Calculations on CaGaP2O8 (C2/m) with r²SCAN yield a volume per atom of 12.0 Å^3/atom.

Calculations on Ga3Mn2 (#164) (-3.6% biaxial strain in the (0001) plane, other dimensions held) with MS2 yield a magnetic moment per atom of 0.66 μ_B/atom.

Calculations on CaIn2Bi (P4/mmm) with HSE06 (remark: doubtful) yield an avg. Fermi velocity vF of 7.840 10⁵ m/s.

With HSE06, we obtain for rock-salt vanadium carbide (#225) (remark: doubtful: it includes the strain energy of another functional's geometry) a heat of formation of -0.57 eV/atom. In the lab, it shows a formation enthalpy of -100.83 kJ/mol (298 K).